{"compound": "gaseous SnMe2I2", "system": "name: diiododimethyltin", "method": "ωB97M-V//ωB97X-D3(BJ)", "remark": "not checked against measurements; probably a little low, as the bonds to iodine come out too short", "E(neutral) − E(anion) at the anion's equilibrium geometry [eV]": 2.72}
{"compound": "diamond cubic elemental silicon", "space_group": "Fd-3m, #227", "system": "C_Si–N_Si center, charge -1, atom: C with 3 Si at 1.86 to 1.87 Å, part of the defect", "method": "PBEsol ΔSCF on r2SCAN geometries", "remark": "such values missed their lab check; one k-point can split like atoms by about 0.3 eV", "C 1s core-level binding energy shift relative to substitutional C on the Si site in charge state 0 [eV]": -1.98}
{"compound": "Hf0.5Zr0.5O2, tetragonal, S.G. P42/nmc, cation sites 12.5% In and 12.5% Nb", "system": "fully relaxed, single Hf12Zr12In4Nb4O64 SQS", "method": "r2SCAN+rVV10", "mean atomic charge of In from Bader analysis [e]": 2.03, "mean atomic charge of Hf from Bader analysis [e]": 2.74, "mean atomic charge of Zr from Bader analysis [e]": 2.70, "mean atomic charge of Nb from Bader analysis [e]": 2.86, "mean atomic charge of O from Bader analysis [e]": -1.32}
{"compound": "interstitial H in amorphous InGaZnO4 (cooled at 270 K/ps)", "system": "mean over sites", "method": "DD-PBE0", "remark": "a learned potential made the glass; not checked against measurements; some of its traps are shallow in r2SCAN, and may ionise in a larger cell", "relative energy of OH beside two trapped electrons with respect to the hydride (q = -1) [eV]": -0.47}
{"compound": "HfZrO4", "space_group": "Pc", "system": "Sc on Hf's site next to interstitial H, polar orthorhombic phase, Hf and Zr in alternate (001) planes, charge 0, C1 symmetry, local vibrational mode: the 2nd highest of 3, a bend or wag of H across its bond to O", "method": "HSE06 at r2SCAN's lattice", "harmonic vibrational frequency [cm^-1]": 914}
{"compound": "zinc-blende gallium monoarsenide", "space_group": "F-43m, #216", "system": "Si_As–V_Ga center, charge -2, atom: As with 3 Ga at 2.42 to 2.45 Å, 2.2 Å from the defect", "method": "HSE06 ΔSCF on r2SCAN geometries", "remark": "such values missed their lab check; one k-point can split like atoms by about 0.3 eV", "ΔBE(As 3d) vs. defect-free bulk [eV]": -1.10}
{"compound": "clean tungsten (110) surface", "system": "reaction HfCpCl3 → Hf(C5H5)Cl2* + Cl* (HfCpCl3 = trichloro(cyclopentadienyl)hafnium) at a full inhibitor layer of acetic acid (bound by AcOH → C2H3O2* + ½ H2; 7.4 per nm²), less one molecule per cell,, surface cell area 1.48 nm²", "method": "optB88-vdW//r2SCAN+rVV10", "remark": "not checked against measurements; its electronic state is in doubt; the inhibitors move aside, over an unknown barrier", "ETS − E(separated reactants) [eV]": 1.97, "activation energy from the adsorbed state [eV]": 2.51}
{"compound": "single gas-phase pair of neutral N and Nb atoms", "system": "most stable electronic state found within the spin-unrestricted approach", "method": "scalar-relativistic r2SCAN", "number of excess majority-spin electrons at a distance of 1.3 Å": 2, "number of excess majority-spin electrons at a distance of 1.4 Å": 2, "number of excess majority-spin electrons at a distance of 1.5 Å": 2}
{"compound": "alpha-quartz silicon(IV) oxide", "space_group": "P3_221, #154", "system": "Al_Si–F_O center, charge +1, spin 1/2, about C1 symmetry, nucleus: O with 1 Si at 1.65 Å and 1 Al at 1.72 Å, with the most spin", "method": "DD-PBE0 on HSE06 geometries", "remark": "HSE06, which gave the structure, may spread the hole too far; the sign means little, as η is near 1", "quadrupolar coupling constant χ of oxygen-17 [MHz]": 9.08}
{"compound": "O-deficient orthorhombic Pca2_1 HfO2 with uncompensated vacancies on 3.12% of the O sites", "system": "coherent with the polar phase's (111) plane at -2% biaxial strain, in its own energetically preferred orientation, Hf32O62 simulation cell", "method": "DFT (LDA)", "remark": "not checked against measurements", "energy above the polar Pca2_1 film [meV per formula unit]": -0.1}
{"compound": "reaction MoO(Cp)* → Mo(Cp)* + O* on Mo(111)", "method": "RPBE//rev-vdW-DF2", "remark": "this method puts whole depositions too far uphill", "reaction energy with each species adsorbed separately [eV]": -0.47}
{"compound": "Ta substituting for Si at the (011) twin boundary in C54 TiSi2", "system": "one solute atom per 1.13 nm², with a the shortest axis and c the longest", "method": "DFT-PBEsol", "remark": "not checked against measurements; the fracture surfaces are metastable", "Rice-Wang change in work of separation per solute atom, solute at its most stable site on either fracture surface (negative if embrittling) [eV]": -0.71}